- O-covered Ir(111) (0.25 ML, fcc sites, 2×2), C atom (in C2H5; bonded to 3 H and C) of reacted ZnEt2 (split into C2H5Zn (on Ir) and C2H5 (on Ir)), θ = 0.98 nm⁻²: r2SCAN ΔSCF on r2SCAN+rVV10 geometries (remark: its lab check passed, but had no case like this; other products may be lower) core-level C 1s binding energy (from the Fermi level, calibrated to one measured line) 283.30 eV
- Ca2Pd3Ge (R-3m), single-crystalline, (0001) top surface, in-plane current with I ⟂ [11-20], specularity parameter p = 0 at all surfaces: r2SCAN + a Boltzmann size-effect model (remark: not checked against measurements; its bulk resistivity comes from a calculation that missed its lab check) square-wire resistivity at 295 K (5 nm wide) 74.6 μΩ cm, square-wire resistivity at 295 K (10 nm wide) 45.8 μΩ cm, square-wire resistivity at 295 K (20 nm wide) 31.1 μΩ cm
- SrPd4B (Pnma), relaxed using the r2SCAN functional, b the shortest axis and c the longest: r2SCAN + SOC product ρλ of resistivity and mean free path (constant mean free path, along a) 15.9 ×10⁻¹⁶ Ω m², product ρλ of resistivity and mean free path (constant mean free path, along b) 28.4 ×10⁻¹⁶ Ω m², product ρλ of resistivity and mean free path (constant mean free path, along c) 42.3 ×10⁻¹⁶ Ω m², product ρλ of resistivity and mean free path (constant mean free path, from the conductivity's mean over directions) 24.7 ×10⁻¹⁶ Ω m²
- NH2 adsorbed on Si0.5Ge0.5(100) terminated by OH at every dimer Si and H at every dimer Ge, on alternating sides of the row, adsorbed as the whole molecule, 0.82 per square nanometre: HSE06-D3//r2SCAN+rVV10 (remark: not checked against measurements; one random arrangement of the alloy; at best metastable, as a reacted form is lower in r2SCAN+rVV10; a bond of the surface opens) adsorption energy (negative if bound) -2.14 eV
- organosilicate glass (SiCOH) with one methyl group to three Si (modelled as Si30C10O55H30), reaction Si-CH3 + H2 → Si-H + CH4 of one molecule with one Si-CH3 bond, at one 1.83 Å bond picked for a low transition state, with the attacked Si bonded to 3 O and 1 C, and the leaving C to 3 H and 1 Si at angles of 107°, 112° and 113° to the bond: r2SCAN+rVV10 (remark: this method missed its lab check on reaction energies; the glass is a bond-switching model) free energy of reaction (each gas at 1 bar, with the by-product removed to the gas, 25 °C) 0.01 eV, free energy of reaction (each gas at 1 bar, with the by-product removed to the gas, 400 °C) -0.04 eV, free energy of reaction (each gas at 1 bar, with the by-product removed to the gas, 900 °C) -0.05 eV
- am-SiO2 with a surface F concentration of 4.1 at./nm², C atom (bonded to H, N and C; one of 2 alike) of intact adsorbed pyridine, θ = 0.69 nm⁻²: HSE06 ΔSCF on r2SCAN+rVV10 geometries (remark: its lab check passed, but had no case like this; one small patch, and a learned potential made the glass; the surface is metastable, as it has a lower form) core-level C 1s binding energy (from the vacuum level of the adsorbate-free surface, calibrated to one measured line) 292.31 eV
- a-InGaZnO4 model prepared by cooling at 270 K/ps, O atom (neighbours Zn at 1.96 Å (which has 4 O), Zn at 1.98 Å (4 O), In at 2.05 Å (4 O); 2.93 Å from the defect) at an O vacancy (charge +2; the missing O was bonded to 1 In and 2 Zn; nearest metals Zn at 1.9 Å, Zn at 2.3 Å, In at 2.4 Å, Zn at 3.3 Å and In at 3.3 Å), spectral broadening 1 eV, measured ZnO peak used as the energy calibration standard: LAK with a full core hole on r2SCAN geometries (remark: not checked against measurements; a learned potential made the glass) peak cross-section of the O K-edge absorption (1st of 5 peaks) 0.35 Mb, peak cross-section of the O K-edge absorption (2nd of 5 peaks) 0.79 Mb, peak cross-section of the O K-edge absorption (3rd of 5 peaks) 0.67 Mb, peak cross-section of the O K-edge absorption (4th of 5 peaks) 0.51 Mb, peak cross-section of the O K-edge absorption (5th of 5 peaks) 0.50 Mb
- H_i point defect near the interface of a-HfO2 on a-InGaZnO4, 5.2 Å inside a-HfO2 from interface 1, coordinated by 1 O (q = +1) or 2 Hf (q = -1), EF = EV of a-InGaZnO4, H2 molecule reference: r²SCAN (remark: one site in one model; not converged with the cell's size; not checked against measurements) formation energy (charge -1) 3.45 eV
- Ru at the Σ9 (221)[1-10] symmetric tilt boundary in body-centred cubic Mo, replacing Mo, 3.36 solute atoms per nm²: r2SCAN + Landauer transport (remark: this method missed its lab check on pure metals' clean boundaries; may not be converged) specific resistance added to the clean boundary's 0.021 fΩ m², specific resistance 0.914 fΩ m², mean electron reflection probability 52.3 %, Landauer conductance per area 0.5716 ×10¹⁵ S/m²
- bare NiAl (110) substrate, F atom (bonded to Ta; one of 3 alike) of intact adsorbed TaF5, θ = 1.08 nm⁻²: PBEsol ΔSCF on r2SCAN+rVV10 geometries (remark: not checked against measurements) core-level F 1s binding-energy shift (relative to F bonded to Ta in gaseous TaF5, 1.88 Å from its heavy neighbour, after adding the adsorbate-free surface's work function) -2.80 eV
- gas-phase ion-pair formation e⁻ + Et2O → OEt⁻ + C2H5⁺ + e⁻, parent molecule: diethyl ether: r2SCAN-D4//ωB97X-D3(BJ) (remark: not checked against measurements) thermochemical threshold energy at 0 K 9.97 eV
- Ga–O bond rupture upon HF2⁻ attack on the Ga-silicate model compound Ga(OH)2(H2O)-OSi(OH)3 in aqueous media, extra explicit waters: 3, etchant: 1 M, path: new group binds to the metal first: ωB97M-V/SMD//B3LYP-D4 (remark: this method missed its lab check; includes the metal's uptake of water; the metal may hold too few waters; forms with a further bridge, which can be much lower, were left out) electronic energy of the reactant complex relative to the separated reactants -92.6 kJ/mol, electronic energy of the first transition state relative to the separated reactants (Ga-F forms and H transfer) -74.3 kJ/mol, electronic energy of the first intermediate relative to the separated reactants (with the bond whole and a new group other than water on the metal) -118.7 kJ/mol, electronic energy of the second transition state relative to the separated reactants (Ga-F forms) -84.4 kJ/mol, electronic energy of the second intermediate relative to the separated reactants (with the bond whole and a new group other than water on the metal) -129.5 kJ/mol, electronic energy of the third transition state relative to the separated reactants (H transfer) -81.4 kJ/mol
- gaseous SnF2(NH2)2, name: diamidodifluorotin: ωB97M-V without VV10//ωB97X-D3(BJ) dipole moment 2.60 D
- initially bare Rh(111), after adsorbing 12.1 H per nm², removal of one surface atom as Rh(g), 0.75 nm² cell: rev-vdW-DF2//r2SCAN+rVV10 (remark: not checked against measurements; an upper bound; its electronic state is in doubt; r2SCAN+rVV10's magnetism here may be an artefact) removal energy (at the easiest site found, with any ligands taken from the surface) 7.27 eV
- rhodium cluster containing 5 atoms, supported on copper(100), adsorbed without reacting with the surface: RPBE (remark: the same calculation in r2SCAN+rVV10 missed its lab check) energy of the heaped or upright form less the flat-lying form 0.30 eV
- amorphous phase of In-Ga-Zn-O with 1:3:2 cation stoichiometry, O atom (bonded to 1 In, 1 Ga and 1 Zn; 2.96 Å from the defect) at an O vacancy (charge 0; the missing O was bonded to 3 Ga; nearest metals Ga at 1.4 Å, Ga at 1.7 Å, Ga at 1.9 Å, Zn at 3.5 Å and Zn at 3.5 Å): r²SCAN (remark: not checked against measurements; a learned potential made the glass; with the core hole its sign may differ) initial-state O 1s binding-energy shift (relative to its element's mean in the defect-free film) -0.45 eV, initial-state O 1s binding-energy shift (relative to the same atom without the defect) -0.29 eV